* clean α-Al2O3(0001) slab, surface Al atom (bonded to 3 O, and to P of the adsorbate; 0.2 Å above the adsorbate-free surface's top heavy atom) beside intact adsorbed PCl3, surface coverage 0.73 nm⁻²: HSE06 ΔSCF on r2SCAN+rVV10 geometries (remark: its lab check passed, but had no case like this; its calibration, in a metal, may not carry over; at best metastable, as a reacted form is lower) Al 2p3/2 binding energy (referenced to the vacuum level of the adsorbate-free surface, calibrated to one measured line) 78.39 eV
* pristine Al(111), surface Al atom (bonded to 8 Al, and to C of the adsorbate; level with the adsorbate-free surface's top heavy atom; one of 2 alike) beside the adsorbed product of the step Co(C5H5)(CO)* → Co(C5H5)* + CO* (earlier: CoCp(CO)2 dissociates at its bond to CO), surface coverage 0.91 nm⁻²: RPBE ΔSCF on r2SCAN+rVV10 geometries (remark: its lab check passed, but had no case like this; the product may have lower forms) Al 2p3/2 binding energy (referenced to the Fermi level, calibrated to one measured line) 72.57 eV, aluminum 2p3/2 core-electron binding energy shift (ΔCEBE) from the same level in the substrate -0.08 eV